Computed values

crystal & space group & case & functional & remark & change in relaxed ideal work of fracture per Ir atom (energy at the new surface minus that in the bulk, negative if embrittling) [eV] & relative change in relaxed cleavage energy compared with the pristine crystal [%] \\
\hline
cubic Cu & Fm-3m, cubic & (111) cleavage with Ir replacing Cu atoms at the fracture plane, Ir coverage 4.52 atoms nm⁻² or 1 per 4 primitive 1×1 cells, no net cell charge, cleavage through a 2.06 Å interlayer gap & RPBE on rescaled r2SCAN geometries & the same calculation in r2SCAN missed its lab check & 0.34 & 10.3 \\
cubic Al & Fm-3m, cubic & (111) cleavage with Ir replacing Al atoms at the fracture plane, Ir coverage 3.63 atoms nm⁻² or 1 per 4 primitive 1×1 cells, no net cell charge, cleavage through a 2.30 Å interlayer gap & RPBE on rescaled r2SCAN geometries & the same calculation in r2SCAN missed its lab check & 0.22 & 8.1 \\